{"formula": "α-quartz SiO2", "sg": "P3221", "case": "O–Zr defect pair (O_i–Zr_Si), charge -1, spin 1/2, about C1 symmetry, nucleus: O with 1 Si at 1.79 Å, 1 O at 2.04 Å and 1 Zr at 2.06 Å, part of the defect and with the most spin", "xc": "HSE06 hybrid DFT", "principal ¹⁷O hyperfine value (smallest in size) [MHz]": 65.5, "principal ¹⁷O hyperfine value (middle in size) [MHz]": 66.2, "principal ¹⁷O hyperfine value (largest in size) [MHz]": -225, "core-polarization part of the isotropic ¹⁷O hyperfine coupling [MHz]": 83.7}
{"formula": "surface reaction SiH3N(CH3)2* → SiH2N(CH3)2* + H* on silicon-terminated tetragonal MoSi2(112) precovered with 1.8 C6H6/nm²", "case": "slab area 1.65 × 10⁻¹⁴ cm² per cell", "xc": "harmonic transition-state theory on rev-vdW-DF2", "remark": "this method missed its lab check on clean surfaces' barriers; the barrier may be too high, as the path starts above the reactants' lowest state; any barrier to entering the layer is left out; may be too fast, as any rise to the separated fragments isn't counted", "log10 of the reaction probability per collision from the gas (300 °C, if the layer doesn't block it)": -3.9}
{"formula": "Al(C2H5)3* → Al(C2H5)2* + C2H5* on CH2CHCH2-precovered (2.9 nm⁻²) Al/Ir-terminated IrAl(110)", "case": "slab area 1.02 × 10⁻¹⁴ cm² per cell", "xc": "harmonic transition-state theory on rev-vdW-DF2", "remark": "this method missed its lab check on clean surfaces' barriers; an adsorbed state may be short-lived; it may split as it lands; the barrier may be too high, as the path starts above the reactants' lowest state; the layer rearranges into a higher form than its reference, and a lower one may exist; no saddle was found on the path; may be too fast, as any rise to the separated fragments isn't counted", "log10 of the forward rate constant in s⁻¹ (200 °C)": 0.7, "log10 of the forward rate constant in s⁻¹ (300 °C)": 2.7, "log10 of the forward rate constant in s⁻¹ (400 °C)": 4.2}
{"formula": "ZrO2:(Mg,Ta) in the polar Pca2₁ phase, on 6.25% and 12.5% of cation sites respectively", "case": "fully relaxed, one Zr26Ta4Mg2O64 special quasirandom structure (SQS), single-domain, x_1 along the long axis and x_3 along P, with P referenced to fluorite", "xc": "DFT-LDA", "remark": "not checked against measurements", "piezoelectric constant d33 [pm/V]": -3.4, "piezoelectric constant d31 [pm/V]": -1.7, "piezoelectric constant d32 [pm/V]": -2.7, "piezoelectric constant d15 [pm/V]": -2.0, "piezoelectric constant d24 [pm/V]": 9.9, "piezoelectric constant d33,f of a clamped film (along c) [pm/V]": -4.93}
{"formula": "the gas-phase ligand exchange MoH(O)2Cl + AlH3 → MoH2(O)2 + AlH2Cl", "xc": "r²SCAN-D4 on a saddle from the learned potential OrbMol-v2", "remark": "not checked against measurements; DFT didn't confirm this saddle", "transition-state electronic energy relative to the separated reactants (singlet path, step 2 of 2) [kJ/mol]": -123.0}
{"formula": "amorphous In-Ga-Zn oxide (In:Ga:Zn = 5:1:6)", "case": "O atom (neighbours Zn at 1.94 Å (which has 4 O), Zn at 1.96 Å (4 O), Zn at 1.99 Å (4 O), Zn at 2.00 Å (4 O)), defect-free, quenched sample 6, 1 eV broadening, energy scale calibrated to ZnO's measured peak", "xc": "r²SCAN with half a core hole", "remark": "not checked against measurements; a learned potential made the glass", "peak cross-section of the O K-edge absorption (1st of 2 peaks) [Mb]": 1.06, "peak cross-section of the O K-edge absorption (2nd of 2 peaks) [Mb]": 1.12}
{"formula": "a-GaZnO (Ga:Zn = 5:1)", "case": "O atom (bonded to 3 Ga; 3.04 Å from the defect) at interstitial H (charge -1; as a hydroxyl; nearest metals Ga at 2.3 Å, Ga at 2.6 Å, Ga at 2.7 Å, Zn at 3.0 Å and Ga at 3.2 Å)", "xc": "HSE06 on r²SCAN geometries", "remark": "such values missed their lab check; a learned potential made the glass; metals trap two of the electrons; includes a lasting rearrangement of the glass; the sign means little, as η is near 1", "quadrupole coupling C_Q of ¹⁷O [MHz]": 4.13}
{"formula": "baddeleyite (ZrO2)", "case": "Nb–Cl defect pair (Nb_Zr–Cl_O), charge 0, spin 1, on the O site with 3 Zr at a mean 2.09 Å, about C1 symmetry, nucleus: Nb with 6 O at 2.11 to 2.24 Å and 1 Cl at 2.36 Å, part of the defect and with the most spin", "xc": "HSE06 hybrid DFT", "remark": "transition-metal guests' couplings missed their lab check; much of the isotropic part may be the PAW potential's error; the PAW potential put a test molecule's isotropic part far off; the orbital term is left out, and may be large", "isotropic ⁹³Nb hyperfine coupling a [MHz]": -236}
{"formula": "Al2SiO5 on GaN(0001)", "case": "N atom (bonded to 1 Si at 1.78 Å and 3 Ga at 2.00 to 2.01 Å; bonded to the added Si; 1.5 Å into the GaN from the interface at the Ga face (0001) of GaN) at a Ga dangling bond (backed by three N) with Si in place of the Ga (charge +1; spin moment 1 μB; 1.0 Å into the GaN from the interface at the Ga face (0001) of GaN) in a stack", "xc": "HSE06 ΔSCF", "remark": "atoms' shifts narrowly missed their lab check; one small model of the interface; the mean of any spin-split line", "core-level N 1s binding-energy shift (relative to the same atom without the defect) [eV]": 1.03}
{"formula": "sphalerite-structure GaN:(Be,Ti) with 8.33 at.% Be and 8.33 at.% Ti relative to all cations", "case": "zero pressure, one Ga40Be4Ti4N48 SQS", "xc": "r²SCAN+rVV10", "mean Bader charge of Ga [e]": 1.65, "mean Bader charge of Ti [e]": 2.03, "mean Bader charge of Be [e]": 1.73, "mean Bader charge of N [e]": -1.69}
{"formula": "wurtzite BeO", "sg": "P63mc", "case": "interstitial Ta, in the growth that favours it most, with chemical potentials relative to the elements of 0 eV for Ta", "xc": "r²SCAN with HSE06 band edges", "remark": "a lower state may be missing; the guest may have taken a host atom's site; not checked against measurements", "formation energy with Fermi level at valence band top (charge +1) [eV]": 8.80}
{"formula": "diamond-cubic Ge", "case": "H–vacancy defect pair (H_i–Va_Ge), most favourable atomic arrangement for each defect charge", "xc": "HSE06 hybrid DFT", "change in formation energy at a hydrostatic volume change of -1.5% (charge 0) [meV]": -73, "change in formation energy at a hydrostatic volume change of +1.5% (charge 0) [meV]": 54, "change in formation energy at -2% biaxial strain in the (001) plane in the most favourable orientation (charge 0) [meV]": -364, "change in formation energy at +2% biaxial strain in the (001) plane in the most favourable orientation (charge 0) [meV]": -28, "change in formation energy at -1% strain under uniaxial stress along [110] in the most favourable orientation (charge 0) [meV]": -152, "change in formation energy at +1% strain under uniaxial stress along [110] in the most favourable orientation (charge 0) [meV]": -19}
{"formula": "amorphous In-Zn oxide (In:Zn = 2:1)", "case": "O atom (bonded to 3 In and 1 Zn; 3.68 Å from the defect) at an O vacancy with one H 2.5 Å away (charge -1; as H on metal; the missing O was bonded to 4 In; the metals nearest to the vacant site are In at 1.6 Å, In at 1.9 Å, In at 2.4 Å, In at 2.6 Å and Zn at 3.6 Å)", "xc": "LAK on r²SCAN geometries", "remark": "such values missed their lab check; a learned potential made the glass; it may ionize in a larger cell; metals trap two of the electrons, and in HSE06 such forms are almost never as stable as charge +1", "quadrupole coupling C_Q of ¹⁷O [MHz]": 1.90}
{"formula": "the gas-phase protolysis RhF6 + CH3OH → Rh(CH3O)F5 + HF", "xc": "ωB97X-D3(BJ)", "Rh-F distance (reacting bond in the first reactant) [Å]": 1.81, "Rh-F Mayer bond order (reacting bond in the first reactant)": 0.90, "Hirshfeld charge on the Rh in the first reactant [e]": 1.05, "H-O distance (reacting bond in the second reactant) [Å]": 0.96, "H-O Mayer bond order (reacting bond in the second reactant)": 0.98}
{"formula": "a-InGaO (In:Ga = 1:2)", "case": "Ga atom (bonded to 4 O; to 5 O without the defect; 3.25 Å from the defect) at an O vacancy (charge 0; the missing O was bonded to 1 In and 3 Ga; nearest metals Ga at 1.6 Å, Ga at 1.7 Å, Ga at 2.3 Å, In at 2.7 Å and Ga at 3.2 Å)", "xc": "r2SCAN meta-GGA", "remark": "such values missed their lab check; a learned potential made the glass", "quadrupole coupling C_Q of ⁷¹Ga [MHz]": -15.0, "field-gradient asymmetry η": 0.53}
{"formula": "adsorbate-free wurtzite-type ZnO(10-10)", "case": "surface Zn atom (bonded to 3 O, and to O of the adsorbate; level with the adsorbate-free surface's top heavy atom) beside intact adsorbed EtOH, areal coverage of 0.75 per square nanometer", "xc": "PBEsol ΔSCF on r²SCAN+rVV10 geometries", "core-level Zn 2p3/2 binding-energy shift (relative to the substrate's own line) [eV]": 0.21}